DFT results

According to r2SCAN, an Au2Ho(100) slab in No. 139 (3.7 Å thick layer) (remark: doubtful) has a D(E) averaged from about 0.2 eV below to about 0.2 eV above EF of 1.233 states/eV per atom.

At the r2SCAN level, In3Te in No. 123 (remark: doubtful) shows a D(E) averaged from about 0.2 eV below to about 0.2 eV above EF of 0.251 states/eV per atom.

At the AM05 level, an AlGa2Pd4Ca(10-10) slab in No. 166 (5.0 Å thick layer) (remark: doubtful) shows a D(E) averaged from about 0.2 eV below to about 0.2 eV above EF of 0.405 states/eV per atom.

At the r2SCAN+rVV10 level, a ZnRhCa(110) slab in No. 62 (11.1 Å thick layer) shows a D(E) averaged from about 0.2 eV below to about 0.2 eV above EF of 0.429 states/eV per atom.

At the HSE06 level, a slab cut parallel to the (101) plane of RhNb (approximately 11 Å thick, with Zr on the outermost Nb sites) shows a D(E) averaged from about 0.2 eV below to about 0.2 eV above EF of 0.626 states/eV per atom.

At the HSE06 level, a Ti5ZrC6(010) slab in No. 12 (9.3 Å thick layer) shows a D(E) averaged from about 0.2 eV below to about 0.2 eV above EF of 0.189 states/eV per atom.

According to PBEsol, Cu2Mg2Ca in No. 12 has a D(E) averaged from about 0.2 eV below to about 0.2 eV above EF of 0.449 states/eV per atom, an isotropic shear modulus μ (Hill approximation) of 22.13 GPa, an aggregate Young's modulus Y (VRH) of 57.36 GPa, a Voigt-Reuss-Hill Poisson ratio ν_VRH of 0.296, a vL (polycrystal) of 4.712 km s⁻¹ and a transverse sound velocity vt of the polycrystalline aggregate of 2.537 km s⁻¹.

At the HSE06 level, an ordered ZrIn0.5Al0.5(100) slab in No. 119 (8.3 Å thick layer) shows a D(E) averaged from about 0.2 eV below to about 0.2 eV above EF of 0.594 states/eV per atom.

According to PBEsol, Sn2Al2Sr3 in No. 71 has a D(E) averaged from about 0.2 eV below to about 0.2 eV above EF of 0.316 states/eV per atom.

At the BEEF-vdW level, InIrY2 in No. 123 (remark: doubtful) shows a D(E) averaged from about 0.2 eV below to about 0.2 eV above EF of 0.509 states/eV per atom.

At the HISS level, a ZrHfCS(11-20) slab in No. 160 (6.7 Å thick layer) shows a D(E) averaged from about 0.2 eV below to about 0.2 eV above EF of 0.314 states/eV per atom.

According to r2SCAN+SOC, the (10-10) surface of LaRh2 in P63/mmc (13.9 Å film) has a D(E) averaged from about 0.2 eV below to about 0.2 eV above EF of 0.863 states/eV per atom.

According to HSE06, a Sn4AuCo(10-10) slab in No. 166 (7.7 Å thick layer) has a D(E) averaged from about 0.2 eV below to about 0.2 eV above EF of 0.435 states/eV per atom.

At the r2SCAN level, PtHf2Ge2 in No. 12 shows a D(E) averaged from about 0.2 eV below to about 0.2 eV above EF of 0.361 states/eV per atom.

At the r2SCAN+D3(BJ) level, Ta2S in P4/nmm shows a D(E) averaged from about 0.2 eV below to about 0.2 eV above EF of 0.524 states/eV per atom.

According to LDA, an Al2CuPd2Y3Mg(110) slab in No. 38 (7.5 Å thick layer) has a D(E) averaged from about 0.2 eV below to about 0.2 eV above EF of 0.679 states/eV per atom.

According to rVV10, a 2D slab of AgS2 in No. 69 (2L) has a D(E) averaged from about 0.2 eV below to about 0.2 eV above EF of 0.149 states/eV per atom.

According to HSE06, MnCrSe4 in No. 10 has a D(E) averaged from about 0.2 eV below to about 0.2 eV above EF of 0.245 states/eV per atom, a spin polarization P close to the Fermi level of 39.35 % and a maximum site-projected spin moment of 3.687 μ_B.

According to TM, a MoWZrN2(010) slab in No. 9 (5.2 Å thick layer) has a D(E) averaged from about 0.2 eV below to about 0.2 eV above EF of 0.498 states/eV per atom.

At the r2SCAN level, Hf3RhPd2Al3 in P-62m shows a D(E) averaged from about 0.2 eV below to about 0.2 eV above EF of 0.511 states/eV per atom.

According to PBEsol, a Cu4Pt5Mo(110) slab in No. 123 (5.8 Å thick layer) has a D(E) averaged from about 0.2 eV below to about 0.2 eV above EF of 0.902 states/eV per atom.

At the r2SCAN-L level, W3V2Ta in No. 123 shows a D(E) averaged from about 0.2 eV below to about 0.2 eV above EF of 0.836 states/eV per atom.

At the r2SCAN+rVV10 level, the (100) surface of SrAg2GeSi in I4mm (4.4 Å film) shows a D(E) averaged from about 0.2 eV below to about 0.2 eV above EF of 0.596 states/eV per atom.

According to r2SCAN+SOC, CaCuPtGe2 in I-4m2 has a D(E) averaged from about 0.2 eV below to about 0.2 eV above EF of 0.431 states/eV per atom.

At the EV93 level, an AgCaSr(100) slab in No. 107 (9.5 Å thick layer) shows a D(E) averaged from about 0.2 eV below to about 0.2 eV above EF of 0.851 states/eV per atom.

At the PBEsol level, a slab cut parallel to the (10-10) plane of Ga2VZr6 (about 13 Å thick, orientation given in the ordered crystal's axes, with indium in place of the outermost gallium) shows a D(E) averaged from about 0.2 eV below to about 0.2 eV above EF of 1.199 states/eV per atom.

At the BEEF-vdW level, an Ag5AuY6(001) slab in No. 10 (7.6 Å thick layer) (remark: doubtful) shows a D(E) averaged from about 0.2 eV below to about 0.2 eV above EF of 1.104 states/eV per atom.

According to LDA, a Zn8Ag2Ir(001) slab in No. 71 (17.0 Å thick layer) has a D(E) averaged from about 0.2 eV below to about 0.2 eV above EF of 0.306 states/eV per atom.

At the r2SCAN level, Ga2Ru3V3 in No. 160 shows a D(E) averaged from about 0.2 eV below to about 0.2 eV above EF of 0.555 states/eV per atom.

According to r2SCAN, a NbHf3CN2(010) slab in No. 44 (11.3 Å thick layer) has a D(E) averaged from about 0.2 eV below to about 0.2 eV above EF of 0.458 states/eV per atom.

At the HSE06 level, a (11-20) film of TiRhGe (about 9 Å thick (on the ordered crystal's own axes), with Ir for the outermost Rh) shows a D(E) averaged from about 0.2 eV below to about 0.2 eV above EF of 0.541 states/eV per atom.

At the PBEsol level, a slab cut parallel to the (100) plane of In3Ru (approximately 10 Å thick, with Al on the outermost In sites) shows a D(E) averaged from about 0.2 eV below to about 0.2 eV above EF of 0.484 states/eV per atom.